non-crystalline SiO2 with free OH at an areal density of 1.4 nm⁻², etch step (*O)3SiF + HCl(g) → (*O)2SiClF + *OH (HCl breaking the Si-O back bond), reacting Si: initial d(Si-F) = 1.58 Å, d(Si-O) = 1.63, 1.63, 1.65 Å, 1.65 Å bond broken, 1.45 nm² supercell / HSE06-D3(BJ)//r²SCAN+rVV10 (remark: one patch of a glass that a learned potential made; one site of one small amorphous model; the surface is metastable, as it has a lower form) / calculated band gap of the thin slab before the reaction step, including surface states: 6.94 eV / slab valence band maximum (VBM) including surface states, relative to vacuum, before reaction: -8.98 eV / E_LUMO − E_vac of the slab before reaction: -2.03 eV
H-terminated Si(111) (one H per surface Si atom), etch step (*Si)3Si• + F2(g) → (*Si)3SiF + F(g) (the dangling bond taking F from F2), 1.15 nm² slab model / HSE06-D3(BJ)//r²SCAN+rVV10 (remark: its k-points omit Γ, so the gap may be too wide) / calculated band gap of the thin slab before the reaction step, including surface states: 1.49 eV / slab valence band maximum (VBM) including surface states, relative to vacuum, before reaction: -5.30 eV / E_LUMO − E_vac of the slab before reaction: -3.80 eV
amorphous Si3N4 with NH2 and NH surface densities of 4.3 and 4.3 nm⁻², etch step (*N)3Si(NH2) + H2O(g) → (*N)3Si(OH) + NH3(g) (H2O replacing NH2), scission of the 1.73 Å bond at the Si with starting Si-N bonds of 1.73, 1.73, 1.79 and 1.79 Å, in-plane cell area 1.16 nm² / HSE06-D3(BJ)//r²SCAN+rVV10 (remark: its edge-sharing tetrahedra may be unusually reactive; one patch of a glass that a learned potential made; one site of one small amorphous model; the surface is metastable, as it has a lower form) / calculated thin-slab band gap including surface states after the reaction step and removal of any gaseous product: 4.43 eV / highest occupied energy level of the slab relative to vacuum after the reaction step and removal of any gaseous product: -5.32 eV / slab LUMO energy vs. vacuum after reaction, with any gas-phase product removed: -0.88 eV